r²SCAN gives Sr3IrAsH5 in No. 174 a total magnetic moment per atom of 0.00 μB per atom.